Crystal; Symmetry; System; Functional; Result
stannic oxide; P42/nmc; under 2 GPa; GGA-PBE; lowest ω_opt(Γ) (< 0 if imaginary) 11.62 cm⁻¹
indium oxychloride; -; 2D sheet; GGA-PBEsol; ionization potential (IP) 7.7 eV